## rutile GeO2 [P42/mnm], As on Ge's site, in the growth that favours it most, with chemical potentials relative to the elements of -1.45 eV for As and -3.17 eV for Ge
r²SCAN with HSE06 band edges results
remark: not checked against measurements
charge-state +1 formation energy (EF at the VB maximum): -1.98 eV
charge-state -1 formation energy (EF at the VB maximum): 5.43 eV
defect formation energy E^f for a mid-gap Fermi level: -0.10 eV

## clean GaP(110) surface, reaction SiH4(g) → SiH3* + H* (dissociative adsorption; SiH3 goes to the P atom and H to the Ga atom) at two bonded surface atoms (bare Ga and bare P), 1.25 nm² supercell
HSE06-D3(BJ)//r²SCAN+rVV10 results
remark: its k-points omit Γ, so the gap may be too wide
computed thin-slab Eg including surface states prior to reaction: 2.34 eV
position of the slab's highest filled level on the vacuum scale prior to the reaction step: -6.03 eV
slab LUMO energy relative to vacuum before the reaction step: -3.69 eV
computed band gap Eg of the thin slab with its surface states in the product-adsorbed configuration: 2.41 eV

## C on Se's site beside a vacancy of Se across the layer in free-standing monolayer 2H-WSe2
DFT-HSE06 results
remark: not checked against measurements
formation energy when neutral (from graphite and solid Se): 4.91 eV

## In-Ga-Zn oxide (amorphous, 1:3:6 metal atomic ratio), Zn atom (bonded to 5 O; 2.60 Å from the defect) at interstitial H (charge +1; as a hydroxyl; nearest metals Zn at 2.4 Å, Ga at 2.4 Å, Ga at 2.5 Å, Ga at 2.5 Å and Zn at 2.6 Å)
LAK on r²SCAN geometries results
remark: such values missed their lab check; a learned potential made the glass; includes a lasting rearrangement of the glass
⁶⁷Zn quadrupole coupling constant (C_Q): 21.5 MHz

## α-quartz SiO2 [P3221], C on Si's site next to Sn on Si's site, charge 0
DFT-r2SCAN results
Si Bader charge (one atom, 3.2 Å from the defect center): 3.23 e
Si Bader charge (one atom, 3.5 Å from the defect center): 3.23 e
Si Bader charge (one atom, 3.7 Å from the defect center): 3.22 e
Si Bader charge (one atom, 3.8 Å from the defect center): 3.23 e
Si Bader charge (one atom, 4.0 Å from the defect center): 3.22 e
O Bader charge (one atom, 4.1 Å from the defect center): -1.61 e

## amorphous TiO2 with 4.1 OH per nm², MoO2Cl2 adsorbed on a full inhibitor layer of aniline (bound by aniline + OH* → C6H6N* + H2O; 2.7 per nm²), less one molecule per cell,, 1.46 nm² cell, gas at 10 Pa
transition-state theory on r²SCAN+rVV10 results
remark: not checked against measurements; one patch of a glass that a learned potential made; with estimated vibrations
common logarithm of the fraction of sites occupied by the intact molecule at equilibrium at 400 °C, disregarding reactions: -3.0

## isolated neutral He–Cr atom pair, Cr → He (at rest), vs. E_lab, classical scattering on the repulsive part of V(r), lowest state found
scalar-relativistic r²SCAN results
remark: not checked against measurements
nuclear stopping cross-section εn at an incident energy of 1399 eV: 228 eV Å²
nuclear stopping cross-section εn at an incident energy of 4197 eV: 318 eV Å²
nuclear stopping cross-section εn at an incident energy of 13991 eV: 408 eV Å²
nuclear stopping cross-section εn at an incident energy of 41972 eV: 402 eV Å²

## CH3NCH2 adsorbate on TaSi2(10-12), Si-terminated
detailed balance with unit sticking on optB88-vdW//rev-vdW-DF2 results
remark: the same calculation in rev-vdW-DF2 missed its lab check on binding energies
log10(k_des/s⁻¹) at 200 °C: -1.5
log10(k_des/s⁻¹) at 300 °C: 2.0
log10(k_des/s⁻¹) at 400 °C: 4.3

## C2H3 + Cl channel of gas-phase C2H3Cl dissociation, parent molecule: chloroethylene
r²SCAN-D4//ωB97X-D3(BJ) results
remark: not checked against measurements
D_0: 3.91 eV

## the gas-phase dissociation HCOOH → HOCH + O, parent molecule: formic acid
r²SCAN-D4//ωB97X-D3(BJ) results
remark: not checked against measurements
D_0: 7.77 eV

## gaseous HfF3(NH3)⁻, anion of: amminetrifluorohafnium
ωB97M-V//ωB97X-D3(BJ) results
GS spin multiplicity: 1

## amorphous HfO2 with 6.7×10¹⁴ OH/cm², reaction O-H* + HfCp2Me2 → O-Hf(C5H5)2Me* + CH4 (HfCp2Me2 = bis(cyclopentadienyl)dimethylhafnium) at a full inhibitor layer of trimethoxy(propyl)silane (bound by Si(nPr)(OMe)3 + H* → SiC5H13O2* + CH4O; 2.5 per nm²), less one molecule per cell,, 1.19 nm² supercell
optB88-vdW//r²SCAN+rVV10 results
remark: not checked against measurements; one patch of a glass that a learned potential made
saddle-point energy relative to the isolated reactants: 0.12 eV
activation barrier from the adsorbed state: 1.39 eV
ETS(inhibited) − ETS(uninhibited), each at its best site: 0.58 eV
E(adsorbed products) − E(separated reactants): -1.93 eV
reaction energy between isolated reactants and isolated products: -2.02 eV

## TiN(100) (clean surface), reaction [Cl]* + Ru(EtCp)2 → EtCp* + [Cl]Ru(EtCp) (Ru(EtCp)2 = bis(ethylcyclopentadienyl)ruthenium) at a full inhibitor layer of chlorotrimethylsilane (bound by SiMe3Cl → SiC3H9* + Cl*; 2.2 per nm²), 1.78 nm² supercell
optB88-vdW//r²SCAN+rVV10 results
remark: not checked against measurements; the reference layer relaxed to a lower form
reaction energy between isolated reactants and isolated products: 3.69 eV

## non-crystalline In-Zn oxide of metal composition In:Zn = 1:1, O atom (bonded to 2 In and 2 Zn at 1.95 to 2.21 Å), defect-free quenched configuration #1
DFT-r2SCAN results
remark: such values missed their lab check; a learned potential made the glass
oxygen-17 quadrupolar coupling C_Q: 1.26 MHz
η (EFG): 0.43

## Cu [Fm-3m], jump of one solute Zn atom into a neighboring Cu vacancy, 2.53 Å jump with fractional vector 0, 0.5, 0.5
PBEsol + a wind-force scattering model results
remark: the same calculation in r2SCAN missed its lab check
wind effective charge–resistivity product K for current along the hop direction (negative if the atom is pushed with the electrons): -63 μΩ-cm

## gas-phase reaction [Ga(OMe)]2 → 2 Ga(OMe)
a collision-limit estimate on ωB97M(2)//PBE0-D3(BJ) results
remark: not checked against measurements
upper limit of log10 k∞ (k∞ in s⁻¹) at 200 °C: 4.8
upper limit of log10 k∞ (k∞ in s⁻¹) at 300 °C: 7.1
upper limit of log10 k∞ (k∞ in s⁻¹) at 400 °C: 8.7

## tetragonal P42/nmc Hf0.5Zr0.5O2 with Ti substituting 12.5% of the cations, in-plane lattice fixed to the polar phase's (001) plane at 0% biaxial strain, most stable orientation of this phase, one Hf14Zr14Ti4O64 special quasirandom structure
r²SCAN+rVV10 results
remark: not checked against measurements; the tetragonal cell is distorted, and is tetragonal only on average
shortest cell edge in the pseudocubic setting: 4.996 Å
intermediate axis length of the pseudocubic unit cell: 5.063 Å
long-axis lattice parameter of the pseudocubic cell: 5.236 Å

## vacant O site in amorphous Ga–Zn oxide (Ga:Zn = 1:2), simulation cell of 156 atoms, sample ID 4
HISS + transition-state theory with r²SCAN prefactors results
remark: a learned potential made the glass; not checked against measurements; the highest saddle's energy is only estimated
Ea of defect diffusion in charge state +2, 100–400 °C: 2.04 eV
log₁₀(D₀ / cm² s⁻¹) for charge state +2, 100–400 °C: 0.0

## IGZO [R3m], point defect Ca_{Ga}
DFT-r2SCAN results
shortest Ca–O separation, defect charge 0: 2.13 Å
magnitude of the Ca displacement from its lattice site for defect charge 0: 0.02 Å
shortest Ca–O separation, defect charge -1: 2.16 Å
magnitude of the Ca displacement from its lattice site for defect charge -1: 0.06 Å

## In-Ga-Zn oxide (amorphous, 2:1:2 metal atomic ratio), O atom (bonded to 1 In and 3 Zn; 3.37 Å from the defect) at an O vacancy (charge +2; the missing O was bonded to 1 In and 2 Ga; nearest metals Ga at 2.6 Å, In at 2.7 Å, Ga at 2.8 Å, Zn at 3.3 Å and Ga at 3.3 Å)
DFT-r2SCAN results
remark: not checked against measurements; a learned potential made the glass; without the cell's charged background, about 0.2 eV higher per unit of positive charge; with the core hole its sign may differ
initial-state O 1s core-level binding energy shift relative to the O average in the defect-free film: -0.24 eV
initial-state ΔBE(O 1s) vs. the same atom without the defect: -0.01 eV

## polar orthorhombic (Pca21) Hf0.5Zr0.5O2 with Y on 12.5% of the cation sites, Ce on 6.25% of the cation sites and compensating vacancies on 3.12% of the O sites, stress-free, one quasi-random Hf13Zr13Y4Ce2O62 cell
DFT-r2SCAN results
remark: the polar phase is strongly distorted; a more distorted form of the stress-free polar phase is lower
direction-averaged clamped-strain static permittivity: 29.0
κ along the long axis a (static, fixed strain): 23.6
κ along b (static, fixed strain): 28.4
static dielectric constant along the polar c axis at fixed strain: 34.9

## gas-phase dissociation Si(nPr)F2⁻ → Si(nPr)F + F⁻
ωB97M-V//ωB97X-D3(BJ) results
remark: not checked against measurements
dissociation energy at 0 K: 3.46 eV

## In-Ga-Zn oxide (amorphous, 1:1:2 metal atomic ratio), Ga atom (bonded to 4 O at 1.81 to 1.89 Å) (the lower in coupling of 2 such), defect-free quenched configuration #2
LAK on r²SCAN geometries results
remark: such values missed their lab check; a learned potential made the glass
gallium-71 quadrupolar coupling C_Q: -12.6 MHz

## isolated neutral Ne–Hf atom pair, zero of energy at infinitely separated atoms, lowest electronic state obtained
scalar-relativistic r²SCAN results
remark: not checked against measurements; lacks spin-orbit coupling, which matters here
E_int at R = 1.4 Å: 13.02 eV
E_int at R = 1.5 Å: 8.424 eV
E_int at R = 1.6 Å: 5.544 eV
E_int at R = 1.8 Å: 2.426 eV
E_int at R = 2 Å: 1.145 eV
E_int at R = 2.2 Å: 0.628 eV